a single Bi adatom at an A step (with a square microfacet) of Hf(0001) was studied in transition-state theory on PBEsol (remark: the same calculation in r2SCAN+rVV10 missed its lab check on barriers), where its k_terrace per path for hopping (T = 25 °C) equals 3.3e+10 s⁻¹.